First-principles data

At the r²SCAN with semicore states level, an O atom (bonded to 2 In and 1 Ga at 1.83 to 2.23 Å) in a-InGaZnO4 (low density, 5.53 g/cc) (non-defective cell, melt-quench realization 5) (remark: such values missed their lab check; a learned potential made the glass) shows a ¹⁷O quadrupolar coupling constant C_Q of 5.71 MHz. According to HSE06 hybrid DFT, the Fe interstitial in alpha-quartz silicon dioxide (charge +1, spin 3/2, about C2 symmetry, nucleus: O with 2 Si at 1.65 Å and 1 Fe at 2.11 Å, 2.11 Å from the atom with the most spin, mean of 2 alike) has a principal component of A(¹⁷O) with the smallest absolute value of -4.03 MHz, an oxygen-17 hyperfine interaction tensor eigenvalue with the middle absolute value of -5.94 MHz, a ¹⁷O HFC principal value Aii (greatest in magnitude) of -8.56 MHz and a core correction A1c to the ¹⁷O Fermi-contact hyperfine coupling of 0.81 MHz.